| Compound | Symmetry | System | Functional | Remark | Longitudinal speed of sound in a polycrystal [km/s] | Transverse speed of sound in a polycrystal [km/s] | Elastic Debye temperature [K] |
|---|---|---|---|---|---|---|---|
| Mn3VRh4 | Im-3m | - | DFT (PBEsol) | - | 5.795 | 2.989 | 419.6 |
| LaPt3 | Pm-3m | - | PET-OMat-S (machine-learned potential) | - | 3.482 | 1.660 | 208.4 |
| Cr2FeGa | F-43m | - | PET-OMat-S (machine-learned potential) | - | 5.396 | 2.949 | 426.9 |
| EuIn2 | Imma | - | DFT (PBEsol) | - | 3.145 | 1.790 | 198.1 |
| Ni4AgCu | Amm2 | - | DFT (PBEsol) | - | 5.213 | 2.436 | 360.4 |
| TiPd7 | Fm-3m | at 3 GPa | GFN1-xTB (tight binding) | - | 4.468 | 1.976 | 268.0 |
| CoFe3Pt2 | C2/m | - | r2SCAN meta-GGA | - | 4.643 | 2.125 | 301.5 |
| B27 BFe | - | - | r2SCAN meta-GGA | - | 8.051 | 4.843 | 792.5 |
| InO7Ru2Y | Imma | - | r2SCAN meta-GGA | not the ground state | 7.005 | 3.676 | 540.4 |
| MoPt3 | Pmmm | - | DFT (PBEsol) | - | 5.075 | 2.738 | 369.5 |
| MgRh2V | Fm-3m | - | PET-OMat-S (machine-learned potential) | - | 5.428 | 2.461 | 340.4 |
| TaMn2AlB4 | Pmmm | - | r2SCAN meta-GGA | - | 7.101 | 4.241 | 657.5 |
| Mg2Pd | Fm-3m | - | CHGNet 0.3.0 (machine-learned potential) | - | 3.837 | 1.623 | 197.1 |
| cation-ordered rock-salt Li3NbO4 | - | - | SevenNet-0 (machine-learned potential) | - | 6.296 | 3.458 | 538.1 |
| Co7Fe2Pt3 | C2/m | - | DFT (PBEsol) | - | 5.453 | 2.945 | 428.9 |
| CuSe4Zn3 | P-43m | - | r2SCAN meta-GGA | - | 4.199 | 1.992 | 238.1 |